| crystal | case | method | remark | result |
|---|---|---|---|---|
| a parallel bilayer of MgI2 in AbC AbC stacking | sites lettered from the bottom, anions in capitals | r2SCAN+rVV10 | - | vertical distance between the nearest atomic planes of adjacent layers 3.569 Å; interlayer shear frequency ω_S in the rigid-layer model 12.5 cm⁻¹; rigid-layer breathing mode frequency 25.0 cm⁻¹ |
| bilayer of BiTeCl (Te-Bi-Cl from the bottom) on BiTeCl (Cl-Bi-Te from the bottom) in AcB CaB stacking | sites lettered from the bottom, anions in capitals | optB86b-vdW | not checked against measurements; sensitive to the choice of valence shells | vertical distance between the nearest atomic planes of adjacent layers 3.167 Å |
| a bilayer of WSSe (Se-W-S from the bottom) on WSSe (S-W-Se from the bottom) in AbA BcB stacking | at -2% biaxial strain, sites lettered from the bottom, anions in capitals | r2SCAN+rVV10 | not checked against measurements | vertical distance between the nearest atomic planes of adjacent layers 3.359 Å; out-of-plane potential difference (top minus bottom, in vacuum) -28.6 mV; interlayer shear frequency ω_S in the rigid-layer model 13.7 cm⁻¹; rigid-layer breathing mode frequency 25.8 cm⁻¹; energy difference between the two topmost valence bands at K 37 meV; V_top − V_bottom (mean electrostatic potential at each layer's atoms) -27.0 mV |
| two CdI₂-type ZnI₂ monolayers stacked antiparallel in AbC AcB stacking | sites lettered from the bottom, anions in capitals | LDA | not checked against measurements | vertical distance between the nearest atomic planes of adjacent layers 3.368 Å; out-of-plane potential difference (top minus bottom, in vacuum) 7.8 mV; interlayer shear frequency ω_S in the rigid-layer model 13.4 cm⁻¹; rigid-layer breathing mode frequency 25.2 cm⁻¹; V_top − V_bottom (mean electrostatic potential at each layer's atoms) 9.3 mV |
| bilayer of GaSe-type Ga2SSe (S-Ga-Ga-Se from the bottom) in AbbA BaaB stacking | sites lettered from the bottom, anions in capitals | LDA | not checked against measurements | vertical distance between the nearest atomic planes of adjacent layers 3.101 Å; out-of-plane potential difference (top minus bottom, in vacuum) 411.3 mV; interlayer shear frequency ω_S in the rigid-layer model 14.2 cm⁻¹; rigid-layer breathing mode frequency 27.9 cm⁻¹ |
| vertically stacked bilayer of HfSSe over ZrS₂ (HfSSe ordered Se-Hf-S from below) in AbC AbC stacking | sites lettered from the bottom, anions in capitals, strained to a common lattice | rev-vdW-DF2 | not checked against measurements; sensitive to the choice of valence shells | vertical distance between the nearest atomic planes of adjacent layers 2.965 Å |
| bilayer of GaSe-type GaInS2 (S-Ga-In-S from the bottom) in AbbA CaaC stacking | sites lettered from the bottom, anions in capitals | r2SCAN+rVV10 | - | vertical distance between the nearest atomic planes of adjacent layers 3.112 Å; interlayer shear frequency ω_S in the rigid-layer model 14.8 cm⁻¹; rigid-layer breathing mode frequency 27.9 cm⁻¹ |
| 180°-twisted heterobilayer of MgCl₂ atop HfS₂ with the stacking sequence AbC AcB | sites lettered from the bottom, anions in capitals, strained to a common lattice | optB86b-vdW | not checked against measurements | vertical distance between the nearest atomic planes of adjacent layers 3.066 Å; out-of-plane potential difference (top minus bottom, in vacuum) 90.1 mV; interlayer shear frequency ω_S in the rigid-layer model 18.5 cm⁻¹; rigid-layer breathing mode frequency 38.8 cm⁻¹ |
| a bilayer of GaSe-type Ga2SSe (S-Ga-Ga-Se from the bottom) on PtSe2 in AbC AccA stacking | sites lettered from the bottom, anions in capitals, strained to a common lattice | LDA | not checked against measurements | vertical distance between the nearest atomic planes of adjacent layers 2.883 Å; out-of-plane potential difference (top minus bottom, in vacuum) 406.7 mV; interlayer shear frequency ω_S in the rigid-layer model 17.4 cm⁻¹; rigid-layer breathing mode frequency 25.9 cm⁻¹ |
| vertically stacked bilayer of ZrSSe over PtSe₂ (ZrSSe ordered Se-Zr-S from below) in AbC AbC stacking | sites lettered from the bottom, anions in capitals, strained to a common lattice | LDA | not checked against measurements; rough, as the gap is nearly or fully closed | vertical distance between the nearest atomic planes of adjacent layers 2.664 Å; out-of-plane potential difference (top minus bottom, in vacuum) 31.0 mV; interlayer shear frequency ω_S in the rigid-layer model 25.9 cm⁻¹; rigid-layer breathing mode frequency 36.8 cm⁻¹ |
| parallel bilayer of H-WTe2 on SnS2 in AbC AbA stacking | sites lettered from the bottom, anions in capitals, strained to a common lattice | r2SCAN+rVV10 | not checked against measurements; rough, as the gap is nearly or fully closed | vertical distance between the nearest atomic planes of adjacent layers 3.332 Å; out-of-plane potential difference (top minus bottom, in vacuum) 140.2 mV; interlayer shear frequency ω_S in the rigid-layer model 14.8 cm⁻¹; rigid-layer breathing mode frequency 25.9 cm⁻¹; net number of electrons transferred per unit area from the lower layer to the upper layer -5.27 ×10¹² cm⁻² |
| bilayer of GaSe-type GaInS2 (S-In-Ga-S from the bottom) on SnSe2 in AbC AccA stacking | sites lettered from the bottom, anions in capitals, strained to a common lattice | r2SCAN+rVV10 | not checked against measurements | vertical distance between the nearest atomic planes of adjacent layers 3.147 Å; out-of-plane potential difference (top minus bottom, in vacuum) 329.3 mV; interlayer shear frequency ω_S in the rigid-layer model 14.2 cm⁻¹; rigid-layer breathing mode frequency 27.3 cm⁻¹; net number of electrons transferred per unit area from the lower layer to the upper layer 0.07 ×10¹² cm⁻² |
| bilayer of GaSe-type GaInTe2 (Te-Ga-In-Te from the bottom) on GaSe-type GaInTe2 (Te-In-Ga-Te from the bottom) in AbbA BaaB stacking | sites lettered from the bottom, anions in capitals | optB86b-vdW | not checked against measurements; sensitive to the choice of valence shells | vertical distance between the nearest atomic planes of adjacent layers 3.398 Å |
| parallel bilayer of GaSe-type AlTe in AbbA BccB stacking | sites lettered from the bottom, anions in capitals | LDA | not checked against measurements | vertical distance between the nearest atomic planes of adjacent layers 3.351 Å; out-of-plane potential difference (top minus bottom, in vacuum) -28.9 mV; interlayer shear frequency ω_S in the rigid-layer model 14.5 cm⁻¹; rigid-layer breathing mode frequency 24.8 cm⁻¹; V_top − V_bottom (mean electrostatic potential at each layer's atoms) -33.0 mV |
| bilayer of GaSe-type Ga2SSe (S-Ga-Ga-Se from the bottom) on SnS2 in AbC AbbA stacking | sites lettered from the bottom, anions in capitals, strained to a common lattice | optB86b-vdW | not checked against measurements; sensitive to the choice of valence shells | vertical distance between the nearest atomic planes of adjacent layers 2.997 Å |
| a bilayer of MoSSe (S-Mo-Se from the bottom) on MoSSe (Se-Mo-S from the bottom) in AbA BcB stacking | under a vertical pressure of 2 GPa, sites lettered from the bottom, anions in capitals | rev-vdW-DF2 | not checked against measurements; sensitive to the choice of valence shells | vertical distance between the nearest atomic planes of adjacent layers 2.784 Å |
| bilayer of GaSe-type Ga2SeTe (Se-Ga-Ga-Te from the bottom) in AbbA BccB stacking | sites lettered from the bottom, anions in capitals | optB86b-vdW | not checked against measurements; sensitive to the choice of valence shells | vertical distance between the nearest atomic planes of adjacent layers 3.279 Å |